ferroelectric LiTaO3 [No. 161], +0.5% [11-20] uniaxial strain by GGA-PBEsol (remark: doubtful) => hole eff. mass (directional harmonic avg.) 2.872 m0
Mg4S2SeTe [No. 65] by GGA-PBEsol => electron effective mass 0.28 m0
PtNiAs [No. 129], fixed RhNiAs cell by LAK => near-Fermi-level density of states (DOS, window half-width ≈ 0.2 eV) 0.602 states/eV per atom
BaSrHfSnO6 [F-43m] by revPBE (remark: doubtful) => hole eff. mass (directional harmonic avg.) 1.255 m0